First-principles data

We ran r2SCAN on Ni₂IrInB (space group P4/mmm, tetragonal) and found that its quadrupole coupling size (In) is 163 MHz, its highest NQR line (In) is 27.2 MHz, its field gradient Vzz (B) is -0.59 ×10²¹ V/m², its field gradient's asymmetry (B) is 0.00, its quadrupole coupling size (B) is 0.584 MHz and its highest NQR line (B) is 0.292 MHz. We ran r2SCAN on Ba₂CaSi₄B₂O₁₄ (space group I-42m, tetragonal) and found that its quadrupole coupling size (Ca) is 3.36 MHz, its highest NQR line (Ca) is 0.719 MHz, its field gradient Vzz (Si) is -2.92 ×10²¹ V/m², its field gradient's asymmetry (Si) is 0.66, its field gradient Vzz (B) is 0.33 ×10²¹ V/m² and its field gradient's asymmetry (B) is 0.61. When La₂Ni₉Zn (space group Cmmm, orthorhombic) is calculated with r2SCAN, the quadrupole coupling size (Zn) is 21.3 MHz and the highest NQR line (Zn) is 5.81 MHz. When YScCo₂Ga (space group Imm2, orthorhombic) is calculated with r2SCAN, the quadrupole coupling size (Ga) is 37.6 MHz and the highest NQR line (Ga) is 20.8 MHz. We ran r2SCAN on SrAg₆Sb₂ (space group P4/mmm, tetragonal) and found that its quadrupole coupling size (Sb) is 353 MHz and its highest NQR line (Sb) is 106 MHz. When ordered PtGa₀.₇₅Al₀.₂₅ (space group R3, rhombohedral) is calculated with r2SCAN, the quadrupole coupling size (Al) is 5.53 MHz and the highest NQR line (Al) is 1.66 MHz. When HfTa3C2 (space group P-3m1) is calculated with r2SCAN, the quadrupole coupling size (Ta) is 455 MHz and the highest NQR line (Ta) is 97.6 MHz. When C₁₆H₄₀As₂N₂Se₆ (space group P-1, triclinic) is calculated with r2SCAN+rVV10, the quadrupole coupling size (N) is 0.088 MHz and the highest NQR line (N) is 0.086 MHz.